Calculated properties

VGe2 [P6222] by DFT (r2SCAN) => highest mode slope 3.5 cm-1/GPa, highest mode Gruneisen parameter 1.76, least Gruneisen parameter of modes from 50 cm-1 0.6, bulk modulus 143 GPa
Cs2KNiF6 [I4/mmm] by r2SCAN+U and HSE06 => electronic permittivity 2.36, ionic permittivity 3.76, refractive index 1.54, birefringence 0.020, reflectance below the gap 0.045, electronic polarisability 13.2 Å³ per formula unit
Ba7Bi(BO3)6 [R-3] by hybrid DFT (HSE06) => electronic permittivity 3.48, refractive index 1.86, birefringence 0.032, reflectance below the gap 0.091, electronic polarisability 52.8 Å³ per formula unit
CuZrNS [R-3m] by DFT (r2SCAN) => rms displacement at 298 K (S, c) 0.076 Å, rms displacement at 298 K (S, perpendicular to c) 0.087 Å
LaBiOSe2 [P4/nmm], p-type carriers by r2SCAN+SOC (remark: The undoped crystal's own electrons and holes change the coefficient by 10 μV/K or more up to 10¹⁹ per cm³ at 600 K and up to 10²⁰ at 900 K, and the second set's often at heavier doping and lower temperature too. Those values, of which some even have their sign reversed, hang on the gap, and on giving electrons and holes the same relaxation time. r2SCAN usually makes a gap too narrow. HSE06 gives these bands a gap of 0.44 eV) => Seebeck coefficient at 300 K (doping 1e+18 per cm³) 485 μV/K, Seebeck coefficient at 300 K (doping 1e+19 per cm³) 291 μV/K, Seebeck coefficient at 300 K (doping 1e+20 per cm³) 100 μV/K, Seebeck coefficient at 300 K (doping 1e+21 per cm³) 50 μV/K
MgPdF6 [R-3] by DFT (r2SCAN) => static dielectric constant 5.0
CsH2PO2 [Pnma], CB electrons by r2SCAN+SOC => highest power factor over relaxation time (300 K) 13 ×10¹⁰ W/(m K² s), highest power factor over relaxation time (600 K) 30 ×10¹⁰ W/(m K² s), highest power factor over relaxation time (900 K) 46 ×10¹⁰ W/(m K² s)
CdSc2S4 [Fd-3m], at 300 K by DFT (r2SCAN) => median free path (heat carriers) 110 nm, median speed (heat carriers) 2.6 km/s, median lifetime (heat carriers) 36 ps
Lu2CdSe4 [Fd-3m] by r2SCAN+rVV10 and r2SCAN => strongest infrared line 136 cm-1, strongest infrared line's intensity 1015 km/mol, total infrared intensity 1559 km/mol, highest polar longitudinal frequency 223 cm-1
K3Ta(O2)4 [I-42m], p-type carriers by r2SCAN+SOC (remark: The holes are so heavy that they may hop rather than move in bands, which the calculation assumes) => highest power factor over relaxation time (300 K) 11 ×10¹⁰ W/(m K² s), highest power factor over relaxation time (600 K) 12 ×10¹⁰ W/(m K² s), highest power factor over relaxation time (900 K) 11 ×10¹⁰ W/(m K² s)
Na4Ni(P2O7)F2 [Imma] by r2SCAN+U (remark: has imaginary modes) => most imaginary phonon frequency -86 cm-1, highest phonon frequency 1216 cm-1, highest longitudinal phonon frequency at gamma 1213 cm-1
BeGeN2 [Pna21] by DFT (r2SCAN) => rms displacement along one axis at 298 K (Be) 0.066 Å, rms displacement along one axis at 298 K (Ge) 0.049 Å, rms displacement along one axis at 298 K (N) 0.057 Å